First-principles data

When a neutral niobium-site vacancy (VNb) (site 3 of 5) in HfNb11 [C2/m] (36-atom cell) is calculated with PBEsol, the mean density of states in a window of roughly ±0.4 eV centred on EF is 1.339 states/eV per atom.
When a gold atom occupying a zinc lattice site (AuZn) (14-fold site) in PdNiZn5 [P4/mmm] (1 in 20) is calculated with PBEsol, the mean density of states in a window of roughly ±0.4 eV centred on EF is 0.364 states/eV per atom.
When VRh7 [Fm-3m] is calculated with SCAN+rVV10, the mean density of states in a window of roughly ±0.4 eV centred on EF is 1.016 states/eV per atom.
We ran r2SCAN on a neutral gallium-site vacancy (VGa) (site 2 of 5) in InGa5N5Sb [P3m1] (36-atom cell) and found that its mean density of states in a window of roughly ±0.4 eV centred on EF is 0.107 states/eV per atom.
When a neutral indium antisite on the scandium site (InSc) (site 3 of 3) in Sc5ZrIn4 [P4/mmm] (40-atom cell) is calculated with r2SCAN+D3(BJ), the mean density of states in a window of roughly ±0.4 eV centred on EF is 0.743 states/eV per atom.
When TiNbS4 [P2/m] is calculated with HSE06+D3(BJ), the mean density of states in a window of roughly ±0.4 eV centred on EF is 0.315 states/eV per atom.
When S substituting for P in BaIrP [P213] (1 in 8) is calculated with HSE06, the mean density of states in a window of roughly ±0.4 eV centred on EF is 0.193 states/eV per atom.
When a strontium atom occupying a barium lattice site (SrBa) in Ba2Ir3O9 [I23] (1 in 4) is calculated with r2SCAN, the mean density of states in a window of roughly ±0.4 eV centred on EF is 0.529 states/eV per atom.